DFT results

subsurface interstitial F under the Ni-terminated δ-Ni2Si(100) surface, axes b < a < c, the most weakly bound atom of an adsorbed layer of 5.7 F atoms/nm² (3 per cell), with the others left on the surface, most stable site up to 2.15 Å deep; BEEF-vdW on rescaled rev-vdW-DF2 geometries (remark: the same calculation in rev-vdW-DF2 missed its lab check on pure metals); ΔE vs. F(ads): 2.95 eV